DFT results

We ran rev-vdW-DF2 on SiH adsorbed on Si-terminated tetragonal MoSi₂(112) (1.24 nm² cell) (remark: not checked against measurements; the surface itself rearranges) and found that its average formation energy per adsorbate at a coverage of 13.7 nm⁻², relative to gas-phase SiH₄ and H₂ is -0.06 eV.